DFT results

We ran DD-PBE0 on HSE06 geometries on substitutional aluminum complexed with substitutional zinc (Al_Si–Zn_Si) in diamond cubic Si (Fd-3m) (charge 0, spin 1/2, about Cs symmetry, nucleus: Si with 4 Si at 2.36 to 2.37 Å, 3.82 Å from the atom with the most spin, mean of 2 alike) (remark: the cell is far too small for this state) and found that its net spin on the atom (in its Voronoi cell) is 0.016 electrons.